First-principles data

compound & space group & functional & result \\
\hline
B2 PdIn & - & r2SCAN+rVV10 & volumetric mass density 10.69 g/cm³; ΔE vs. competing phases -6 meV per atom; energy of cohesion 4.13 eV per atom; N(E$_{F}$) 0.31 per eV per atom \\
hexagonal Ga1 Mg2 Zn3 & P6$_{3}$/mmc, #194 & r2SCAN meta-GGA & volumetric mass density 5.29 g/cm³; ΔE vs. competing phases 24 meV per atom; energy of cohesion 1.92 eV per atom; N(E$_{F}$) 0.24 per eV per atom \\
tetragonal F4 N2 Sr1 Th2 & P4/nmm, #129 & r2SCAN meta-GGA & volumetric mass density 7.53 g/cm³; ΔE vs. competing phases 3 meV per atom; energy of cohesion 6.47 eV per atom \\
orthorhombic I3 Na1 Sn1 & Imm2, #44 & r2SCAN+rVV10 & volumetric mass density 4.54 g/cm³; energy of cohesion 2.67 eV per atom \\
orthorhombic Li1 Sc3 Zn8 & Pmmm, #47 & r2SCAN+rVV10 & volumetric mass density 5.57 g/cm³; ΔE vs. competing phases 34 meV per atom; energy of cohesion 2.63 eV per atom; N(E$_{F}$) 0.46 per eV per atom \\
tetragonal Ca1 Pd2 Si2 & I4/mmm, #139 & r2SCAN meta-GGA & volumetric mass density 5.91 g/cm³; ΔE vs. competing phases -55 meV per atom; energy of cohesion 4.74 eV per atom; N(E$_{F}$) 0.51 per eV per atom \\
orthorhombic Br1 Rh1 S1 & Pmmn, #59 & r2SCAN+rVV10 & volumetric mass density 5.46 g/cm³; ΔE vs. competing phases 27 meV per atom; energy of cohesion 4.04 eV per atom \\
tetragonal Ge2 Ni1 V5 & I4/mcm, #140 & r2SCAN meta-GGA & volumetric mass density 7.13 g/cm³; ΔE vs. competing phases 24 meV per atom; energy of cohesion 4.82 eV per atom; N(E$_{F}$) 0.59 per eV per atom \\
Na2Be3Al2F14 & P1 & r2SCAN+rVV10 & volumetric mass density 2.45 g/cm³; ΔE vs. competing phases 19 meV per atom; energy of cohesion 5.19 eV per atom \\
hexagonal ordered Na$_{0.5}$Li$_{1.5}$Pt & P$\bar{6}$m2, #187 & r2SCAN+rVV10 & volumetric mass density 8.20 g/cm³; ΔE vs. competing phases 95 meV per atom; energy of cohesion 3.40 eV per atom; N(E$_{F}$) 0.24 per eV per atom \\
Li4(OH)3Cl & P21/m & r2SCAN meta-GGA & volumetric mass density 1.57 g/cm³; ΔE vs. competing phases -8 meV per atom; energy of cohesion 3.83 eV per atom \\
rhombohedral F2 Li1 Pd1 & R$\bar{3}$m, #166 & r2SCAN meta-GGA & volumetric mass density 5.93 g/cm³; ΔE vs. competing phases -2 meV per atom; energy of cohesion 3.98 eV per atom; N(E$_{F}$) 0.12 per eV per atom \\
monoclinic Hf2 Sc3 Se6 & C2/m, #12 & r2SCAN+rVV10 & volumetric mass density 6.85 g/cm³; ΔE vs. competing phases 94 meV per atom; energy of cohesion 5.50 eV per atom; N(E$_{F}$) 0.37 per eV per atom \\
tetragonal Ca1 Ir1 Si3 & I4mm, #107 & r2SCAN meta-GGA & volumetric mass density 6.08 g/cm³; ΔE vs. competing phases -5 meV per atom; energy of cohesion 5.31 eV per atom; N(E$_{F}$) 0.37 per eV per atom \\
trigonal Ag1 K1 Mg1 Te2 & P3m1, #156 & r2SCAN+rVV10 & volumetric mass density 4.56 g/cm³; ΔE vs. competing phases 8 meV per atom; energy of cohesion 3.05 eV per atom \\
cubic In1 Li1 Nb1 Rh1 & F$\bar{4}$3m, #216 & r2SCAN meta-GGA & volumetric mass density 8.39 g/cm³; ΔE vs. competing phases -24 meV per atom; energy of cohesion 4.41 eV per atom \\
AgNbCl6 & R-3 & r2SCAN+rVV10 & volumetric mass density 3.59 g/cm³; ΔE vs. competing phases -1 meV per atom; energy of cohesion 3.58 eV per atom \\
Tl2BaSe2 & R-3m & r2SCAN+rVV10 & volumetric mass density 7.02 g/cm³; ΔE vs. competing phases 7 meV per atom; energy of cohesion 3.68 eV per atom \\
tetragonal Bi1 Ca2 H4 Mg1 & P4/mmm, #123 & DFT (PBE) & volumetric mass density 4.20 g/cm³; ΔE vs. competing phases 37 meV per atom; energy of cohesion 2.57 eV per atom; N(E$_{F}$) 0.10 per eV per atom \\
trigonal Cu2 Na1 S2 & P$\bar{3}$m1, #164 & r2SCAN+rVV10 & volumetric mass density 4.26 g/cm³; ΔE vs. competing phases -13 meV per atom; energy of cohesion 3.75 eV per atom; N(E$_{F}$) 0.63 per eV per atom \\
Zr3InN & Imma & DFT (PBEsol) & volumetric mass density 7.50 g/cm³; N(E$_{F}$) 0.60 per eV per atom \\
orthorhombic B18 Li9 P1 & Amm2, #38 & r2SCAN meta-GGA & volumetric mass density 1.90 g/cm³; ΔE vs. competing phases 49 meV per atom; energy of cohesion 4.91 eV per atom \\
hexagonal C1 Si3 Ti5 & P6$_{3}$/mcm, #193 & r2SCAN meta-GGA & volumetric mass density 4.50 g/cm³; ΔE vs. competing phases -9 meV per atom; energy of cohesion 5.87 eV per atom; N(E$_{F}$) 0.56 per eV per atom \\
rhombohedral F3 Tc1 & R$\bar{3}$c, #167 & r2SCAN meta-GGA & volumetric mass density 4.94 g/cm³; ΔE vs. competing phases 45 meV per atom; N(E$_{F}$) 0.24 per eV per atom \\